Computed values

Calculations on a Si(Hf)-Si(Hf) pair in m-HfO₂ (charge 0, atom: Si with 4 O at 1.65 to 1.72 Å, part of the defect) with HSE06 ΔSCF on r2SCAN geometries (remark: such values missed their lab check; the frozen core may make Si's shifts 10 to 20% too large) yield a Si 2p binding energy minus that of silicon substituting for hafnium in charge state 0 of -0.17 eV.
Calculations on interstitial hydrogen near the interface between amorphous HfO₂ and the underlying amorphous Al₂O₃ (depth of 4.6 Å in amorphous Al₂O₃ from interface 2, 1 O neighbor(s) in charge state +1, 2 Al neighbor(s) in charge state -1) with TASK (remark: one site in one model; the same calculation in HSE06 missed its lab check) yield an effective correlation energy U (negative for negative-U behavior), charge state 0 of -3.26 eV.
Calculations on the gas-phase reaction HfMe3 → HfMe2 + Me with a collision-limit estimate on PBE0-D3(BJ) (remark: not checked against measurements) yield an upper-bound log10 k(p→∞) at 200 °C, with k in s⁻¹ of -16.7, an upper-bound log10 k(p→∞) at 300 °C, with k in s⁻¹ of -10.8 and an upper-bound log10 k(p→∞) at 400 °C, with k in s⁻¹ of -6.6.
With PBE0-D3(BJ)/SMD//B3LYP-D4 with 12 explicit outer waters, we obtain for the binding of neutral C₅H₈O₂ to [Ti(OH)₄(H₂O)₂] in water yielding [Ti(C₅H₇O₂)(OH)₃(H₂O)] and 2 H₂O (ligand, in any protonation state: acetylacetonate) (remark: not checked against measurements, and ωB97M-V/SMD's mean absolute error on binding constants is 1.8 log units) a log K value for the reaction at 25 °C of 10.2.
Calculations on P42/nmc Hf₀.₅Zr₀.₅O₂ containing 6.25 cation% La, compensating O vacancies on 1.56% and further uncompensated O vacancies on 1.56% of the O sites (σ = 0, single SQS configuration, Hf₁₅Zr₁₅La₂O₆₂) with DFT-LDA (remark: not checked against measurements; the tetragonal cell is distorted, and is tetragonal only on average) yield a shortest lattice parameter of the pseudocubic cell of 5.057 Å, an intermediate pseudocubic lattice parameter of 5.062 Å and a length of the longest pseudocubic cell edge of 5.122 Å.
Calculations on an O atom (bonded to 3 In and 1 Ga; 3.51 Å from the defect) at an O vacancy holding one H (charge +1; as H on metal; the missing O was bonded to 1 In and 2 Ga; nearest metals Ga at 2.1 Å, Ga at 2.5 Å, In at 3.1 Å, Ga at 3.2 Å and Ga at 3.6 Å) in amorphous In-Ga oxide (In:Ga = 2:1) with HSE06 on r2SCAN geometries (remark: such values missed their lab check; a learned potential made the glass) yield a ¹⁷O C_Q of 3.40 MHz.
With HSE, we obtain for Se(O) in rutile (TiO₂) (remark: the host's gap is unsure) a (0/4+) transition level above the valence band of 2.49 eV and a (0/4+) transition level below the conduction band of 0.92 eV.
With RPBE + a wind-force scattering model, we obtain for the exchange of a host Al atom with a neighboring Al vacancy in Al₆Re (Cmcm) (migration path within the Al 8e sublattice, length 2.66 Å, fractional vector [0.35, 0, 0]) (remark: the same calculation in r2SCAN missed its lab check; its sign is often wrong in transition metals) an electromigration wind-force coefficient K, Z*_wind × ρ, with j parallel to the jump vector (negative = force in the direction of electron flow) of 57 micro-ohm cm.
Calculations on an H atom (neighbours Ga at 1.57 Å (which has 3 O), Ga at 1.76 Å (4 O); nearest O at 2.29 and 2.52 Å) at an O vacancy holding one H (charge 0; as H on metal; the missing O was bonded to 3 Ga; nearest metals Ga at 1.7 Å, Ga at 1.8 Å, Ga at 2.2 Å, Ga at 3.4 Å and Ga at 3.5 Å) in amorphous In-Ga-O with In:Ga = 1:5 with LAK on r2SCAN geometries (remark: not checked against measurements; a learned potential made the glass; it may ionize in a larger cell; this form is never the stable one in HSE06) yield an isotropic ¹H HFCC of 14 MHz, a smallest-magnitude principal value of the ¹H hyperfine tensor of 12.5 MHz, a principal ¹H hyperfine coupling constant of intermediate magnitude of 12.7 MHz and a principal ¹H hyperfine coupling constant of greatest magnitude of 16.7 MHz.
Calculations on a C atom (in C9H23HfN2O; bonded to H, O and 2 C) of the adsorbed product of the step O-Hf(NEtMe)3* + iPrOH → O-Hf(NEtMe)2(OiPr)* + HNEtMe (earlier: Hf(NEtMe)4 binds at O-H and loses NEtMe as HNEtMe) on low-cristobalite SiO₂ (101) facet terminated by single silanols at 4.9/nm² (0.61 nm⁻² coverage) with HSE06 ΔSCF on r2SCAN+rVV10 geometries (remark: not checked against measurements; the product may have lower forms) yield a core-level C 1s binding-energy shift (relative to C bonded to H, O and 2 C in gaseous iPrOH) of -0.50 eV.
Calculations on Ni(CO)₂ on the Al/Ni-terminated (110) surface of NiAl at an initial Al(CH₃) coverage of 5.3 nm⁻² (slab cell with a surface area of 0.94 nm²) with optB88-vdW//rev-vdW-DF2 (remark: the same calculation in rev-vdW-DF2 missed its lab check on clean surfaces) yield a formation energy taking Ni(s), CH₄(g), H₂O(g) and H₂(g) as the reference states of 2.32 eV and a change in adsorption energy relative to the clean surface (positive = weaker binding) of -0.54 eV.
With HSE, we obtain for an O atom (bonded to 1 Al at 1.82 Å and 2 Zr at 2.05 to 2.18 Å; 1.7 Å from the defect's centre; 1.3 Å into the amorphous ZrO2 from the interface) at an O vacancy (charge +1; spin moment 1 μB; 1.7 Å into the amorphous ZrO2 from the interface) in a stack of amorphous ZrO₂ on an amorphous Al₂O₃ substrate (remark: one small model of the interface; includes a wider rearrangement of the stack; the carrier is trapped on other atoms nearby) a q_O (IAO, ground state) of -0.83 e.
Calculations on the reaction dmap* → CH3N(CH3)CH2C(CH3)O* + H* on Ni(111) (dmap: 1-dimethylamino-2-propoxide) with rev-vdW-DF2 yield a C–H distance in the transition state, breaking bond of 1.50 Å, a modulus of the imaginary harmonic frequency of the transition structure on a rigid slab of 859 cm^-1, a net QTAIM charge on the adsorbate in the transition state of -0.49 e and a ΔE_ZPE‡ for the forward reaction of -0.19 eV.
Calculations on the reaction SiCl3N(C(CH3)(NCH3))(CH3)* → Me-amd* + SiCl3* on Si-terminated NiSi2(111) (Me-amd: N,N'-dimethylacetamidinate) with optB88-vdW//rev-vdW-DF2 (remark: the same calculation in rev-vdW-DF2 missed its lab check; a lower, chelated state may have been missed; only an estimate, as no saddle converged) yield an E_TS − E_IS, with the adsorbed reactant as initial state of 0.98 eV.
With LAK with a full core hole on r2SCAN geometries, we obtain for an O atom (neighbours Ga at 1.80 Å (which has 4 O), Zn at 1.91 Å (4 O), Zn at 1.95 Å (4 O)) in In-Ga-Zn oxide (amorphous, 1:1:2 metal atomic ratio) (melt-quench model no. 4, without defects, 1 eV smearing, energy calibration from the experimental ZnO peak position) (remark: not checked against measurements; a learned potential made the glass) an O K-edge absorption cross section at the 1st of 2 peaks of 1.02 Mb and a peak absorption cross section at the oxygen K edge (2nd peak out of 2) of 0.52 Mb.
Calculations on the gas-phase reaction GaCl2(NH2) → GaCl2 + NH2 with ωB97M-V//PBE0-D3(BJ) (remark: not checked against measurements) yield a BDE at 298 K of 361.0 kJ mol⁻¹, a Gibbs free energy of reaction at 298 K and 1 bar of 314 kJ mol⁻¹, a Gibbs free energy of reaction at 500 K and 1 bar of 282 kJ mol⁻¹ and a Gibbs free energy of reaction at 700 K and 1 bar of 251 kJ mol⁻¹.
With PBE0-D3(BJ)/SMD//B3LYP-D4, we obtain for the aqueous hydrolysis of the silicon model compound SiH(SiH₃)₂-SiH₃ at the Si-Si bond (neat H₂O, direct path not via an adduct, 3 added explicit H₂O) (remark: this method missed its lab check) a free energy of the pre-reaction complex with respect to the isolated reactants at 25 °C of 21.2 kJ mol⁻¹, a free-energy barrier from the infinitely separated reactants to the first TS at 25 °C (Si–O bond formation, Si–Si bond rupture and H transfer) of 137.1 kJ mol⁻¹, a G_rel of the intermediate after bond scission and attachment of a new group to the center (25 °C, reference: separated reactants) of 128.1 kJ mol⁻¹ and a relative free energy of the product complex (PC) at 25 °C, with the sum of the isolated reactants set to zero of -13.1 kJ mol⁻¹.
With LAK on r2SCAN geometries, we obtain for an O atom (bonded to 1 Ga and 3 Zn; 3.25 Å from the defect) at an O vacancy holding one H (charge +1; as H on metal; the missing O was bonded to 1 In, 1 Ga and 2 Zn; nearest metals Ga at 1.9 Å, Zn at 2.0 Å, In at 2.5 Å, Zn at 2.6 Å and Zn at 3.3 Å) in In-Ga-Zn oxide (amorphous, 1:1:4 metal atomic ratio) (remark: such values missed their lab check; a learned potential made the glass) a ¹⁷O C_Q of 2.21 MHz.
Calculations on the gas-phase DEA reaction NbO(NH₂)₃ + e⁻ → Nb(NH₂)₃ + O⁻ with ωB97M-V//ωB97X-D3(BJ) (remark: not checked against measurements; a structure keeps a stray imaginary mode) yield a thermochemical threshold E_th(0 K) of 6.35 eV.
Calculations on neutral loss of NH₂ on electron ionization of gaseous RhCl₂(NH₂) (products: RhCl₂⁺ + NH₂ + 2 e⁻) with r2SCAN-D4//ωB97X-D3(BJ) (remark: not checked against measurements; a ground state's spin is unsure) yield a thermochemical threshold E_th(0 K) of 11.99 eV.
Calculations on wurtzite-structure AlN with 33.3% of its cation sites occupied by La (σ = 0, monodomain, single SQS configuration, Al₃₂La₁₆N₄₈) with r²SCAN (remark: the same calculation in r2SCAN+rVV10 missed its lab check) yield a d33 piezoelectric coefficient of 9.3 pm/V, a d31 piezoelectric coefficient of -5.5 pm/V, a d15 piezoelectric coefficient of -17.4 pm/V and a d33,f (clamped film, along c) of 4.61 pm/V.
With r2SCAN+rVV10, we obtain for a fully strained (unrelaxed in-plane) epitaxial Os layer on W(110) a lower principal misfit strain (positive if stretched) (against its own hcp (0001)) of -5.5 %, a higher principal misfit strain (positive if stretched) (against its own hcp (0001)) of 15.8 % and a coherency strain relative to bcc (110) with the same volume per atom (tensile positive) of 4.3 %.
With r2SCAN+rVV10, we obtain for the band of the scissor of SiH2 bonded to C and Ge (one mode per cell) at the reacting site after the step SiH3CH3(g) → SiH2CH3* + H* (at two bonded surface atoms (bare Ge and bare Ge)) on otherwise H-covered Ge(110) (1.4 nm² cell) (remark: not checked against measurements; this method's intensities are noisy on Si and Ge, and weak ones by twofold or more; the product may have lower forms) an infrared band strength per cell for out-of-plane polarisation of 0.5 km/mol.
Calculations on the combined attack of HF(aq) and H₃O⁺(aq) that cleaves the Si–N bond in silicon nitride modeled as the cluster Si(NH₂)₃-NHSiH₃ (associative mechanism, 3 additional explicit waters, preformed etchant complex at 1 mol/L) with r2SCAN-D4/SMD//B3LYP-D4 (remark: this method missed its lab check; in ωB97M-V/SMD it lies below a neighboring minimum, so is no barrier from that side) yield a G(TS4) − G(separated reactants) for H transfer at 25 °C of -126.7 kJ mol⁻¹.